Computed values

| Compound | Symmetry | Functional | Shortest distance from Al to its first shell of neighbours [Å] | Longest distance from Al to its first shell of neighbours [Å] |
|---|---|---|---|---|
| Ag2Cu3Al2 | C2/m | r2SCAN | 2.534 | 2.965 |
| InAl₃P₂Sb₂ | Cm | HSE06 | 2.373 | 2.685 |